DFT results

α-cristobalite SiO$_{2}$(101) surface with 4.9 single silanol groups per nm², band of the C-C stretch of CH bonded to two C and Hf (mixed with the bend of CH bonded to two C and Hf; C-C stretch of CH3 bonded to C; the 3rd highest in wavenumber of 3 such; 2 modes per cell) at the reacting site after the step O-H* + Hf(MeCp)2Me(OMe) → O-Hf(MeCp)2Me* + MeOH, 1.6 nm² cell by r²SCAN+rVV10 (remark: not checked against measurements; the product may have lower forms) => IR intensity per cell with the field normal to the surface 0.1 km/mol